At the ωB97M-V/SMD//B3LYP-D4 level, the first intermediate of In–Sb bond scission in InCl2(H2O)-SbH2 (InSb cluster model) by HF in water (3 further explicit waters, etchant at 1 mol/L, a path on which the metal first binds the new group; at this point: with the bond whole and a new group other than water on the metal) shows an In-Sb Wiberg bond order (bond to the leaving group) of 1, an IAO partial charge of the central In of 0.97 e, a leaving Sb atom charge (IAO) of 0.18 e and a Wiberg bond order of the new In–F bond of 0.35.